First-principles data

Cu at the Σ5 (310)[001] symmetric tilt grain boundary in bcc W, 1.26 solute atoms per nm² by DFT (PBEsol) (remark: the same calculation in r2SCAN missed its lab check) -> segregation energy from its most stable site in bulk W (negative if bound) (most stable site) -0.71 eV